{"compound": "Li2TaNbO6", "space_group": "R-3", "system": "uniaxial [1-100] strain of +0.8%", "method": "GGA-PBE", "strain energy E_s [meV atom⁻¹]": 0.387, "uniaxial stress (+ tensile, − compressive) [GPa]": 1.710}
{"compound": "Li6O2ClBr", "space_group": "P4/mmm", "system": "-1% isotropic strain within the (001) plane", "method": "GGA-PBEsol", "strain energy E_s [meV atom⁻¹]": 0.820, "mean biaxial stress (tension positive) [GPa]": -1.126}
{"compound": "Fe2CoNiB2", "space_group": "Fmm2", "system": "+1.5% isotropic strain within the (001) plane", "method": "PET-OMat-S (machine-learned potential)", "strain energy E_s [meV atom⁻¹]": 4.883, "mean biaxial stress (tension positive) [GPa]": 5.739}
{"compound": "rock-salt CaS", "space_group": "Fm-3m", "system": "uniaxial strain ∥ [001]: +2%, transverse dimensions constant", "method": "PET-OMAD-S (machine-learned potential)", "strain energy E_s [meV atom⁻¹]": 3.455, "uniaxial stress (+ tensile, − compressive) [GPa]": 2.380}
{"compound": "CrN", "space_group": "P-6m2", "system": "+3.38% [1-100]/[11-20] shear strain", "method": "CHGNet 0.3.0 (machine-learned potential)", "strain energy E_s [meV atom⁻¹]": 2.063, "shear stress [GPa]": 2.636}
{"compound": "beta-GaS", "space_group": "P6_3/mmc", "system": "+1.5% isotropic strain within the (0001) plane", "method": "r2SCAN+D3(BJ)", "strain energy E_s [meV atom⁻¹]": 4.403, "mean biaxial stress (tension positive) [GPa]": 2.128}
{"compound": "SnGe4", "space_group": "R3m", "system": "+2.4% biaxial strain in the (010) plane, other dimensions held", "method": "GFN1-xTB (tight binding)", "strain energy E_s [meV atom⁻¹]": 13.28, "mean biaxial stress (tension positive) [GPa]": 3.219}
{"compound": "Al2NP", "space_group": "R3m", "system": "+0.8% uniaxial strain along [1-100]", "method": "PET-OMat-S (machine-learned potential)", "strain energy E_s [meV atom⁻¹]": 0.482, "uniaxial stress (+ tensile, − compressive) [GPa]": 1.202}
{"compound": "Sb2Ge3O9", "system": "sheet, +0.5% uniaxial strain in its plane, at right angles to a shortest lattice vector", "method": "r2SCAN meta-GGA", "strain energy E_s [meV atom⁻¹]": 0.037, "uniaxial stress (tension positive) [N/m]": 0.130}
{"compound": "ZrMoN2", "space_group": "P3m1", "system": "+2.25% [0001]/[1-100] shear strain", "method": "PET-OMAD-S (machine-learned potential)", "strain energy E_s [meV atom⁻¹]": 2.920, "shear stress [GPa]": 3.769}
{"compound": "HfSnSi2O8", "space_group": "I-4m2", "system": "-1.5% isotropic strain within the (001) plane", "method": "MACE-MPA-0 (machine-learned potential)", "strain energy E_s [meV atom⁻¹]": 5.528, "mean biaxial stress (tension positive) [GPa]": -5.563}
{"compound": "Nb2WMoS8", "space_group": "Cm", "system": "-4.5% uniaxial strain along [001]", "method": "PBE+D3(BJ)", "strain energy E_s [meV atom⁻¹]": 24.02, "uniaxial stress (+ tensile, − compressive) [GPa]": -9.491}
{"compound": "Ba2TiSnO6", "space_group": "P4/mmm", "system": "+1.2% isotropic strain within the (001) plane", "method": "rigid-ion Morse (force field)", "strain energy E_s [meV atom⁻¹]": 2.955, "mean biaxial stress (tension positive) [GPa]": 2.879}
{"compound": "Ru2CuAl", "space_group": "Pmn2_1", "system": "+4.5% isotropic strain within the (001) plane", "method": "PET-OMAD-S (machine-learned potential)", "strain energy E_s [meV atom⁻¹]": 50.02, "mean biaxial stress (tension positive) [GPa]": 14.06}
{"compound": "TaNiAl2", "space_group": "I-4m2", "system": "uniaxial strain ∥ [001]: -4.5%, transverse dimensions constant", "method": "MACE-MPA-0 (machine-learned potential)", "strain energy E_s [meV atom⁻¹]": 18.39, "uniaxial stress (+ tensile, − compressive) [GPa]": -9.099}
{"compound": "BC2N", "space_group": "Pmm2", "system": "uniaxial strain ∥ [010]: +4.5%, transverse dimensions constant", "method": "GGA-PBE", "strain energy E_s [meV atom⁻¹]": 29.47, "uniaxial stress (+ tensile, − compressive) [GPa]": 33.80}